Computed values

compound	space group	case	experiment	functional	remark	largest single-site spin moment (m_max) [Bohr magnetons]
inverse spinel NiFe2O4	Imma	-	NiFe2O4 (Fd-3m): ordered moment = 4.73 μB (for Fe, octahedral site, neutron diffraction)	r²SCAN+rVV10	-	4.104
Ba2Sr7	P-31m	neutral H interstitial defect, calculated in a cell of 27 atoms	-	GGA-PBEsol	-	0.143
Fe3Co2Ni	P3m1	(11-20) surface, 3.7 Å film	-	HSE06 hybrid DFT	not the ground state	3.276
Sc3NiIn2	P4/mmm	-	-	optB88-vdW	doubtful: a missing or small moment may come from starting with too little spin, or none	0.011
Pd2NiF8	C2/m	(100) surface, 4.5 Å film	-	HISS	not the ground state	0.953
TlFeBr3	Pnma	(001) surface, 22.6 Å film	-	r²SCAN+rVV10	-	3.606
RbSbS2	P-1	As on the S site (site 4 of 4), substituted fraction x = 1/16	-	GGA-PBEsol	doubtful: the result may have an error that comes from the set-up or the analysis	0.313
delafossite YCuO2	R-3m	Sb substituting for Cu, 1 in 7	-	r²SCAN+D3(BJ)	doubtful: the result may have an error that comes from the set-up or the analysis	0.269
Rb2MgCrH6	P-3m1	-	-	GGA-PBEsol	doubtful: two programs disagree under PBEsol	1.491
Li4MoO5	P-1	P on the O site (site 2 of 5), substituted fraction x = 1/20	-	DD-PBE0	doubtful: differences from other cells or methods may come from unequal k-meshes, smearings or other settings	0.491
MgMnF4	C2/c	(001) surface, 3.6 Å film	-	GGA-PBEsol	-	4.320
MnHfAs2O8	I-4m2	-	-	r²SCAN+rVV10	not the ground state	4.424
Rb2VF2Cl4	C2/m	(110) surface, 16.8 Å film	-	GGA-PBEsol	-	0.763
MgVN2	R-3m	(10-10) surface, 6.7 Å film	-	HISS	-	1.437
NiSO4	Cmcm	-	ordered moment = 2.1 μB (CrVO4 type, for Ni, neutron diffraction)	TASK	not the ground state	1.765
Sr2CN2ClBr	Cm	S on the Cl site, substituted fraction x = 1/6	-	HSE06 hybrid DFT	doubtful: two programs disagree under PBEsol	0.789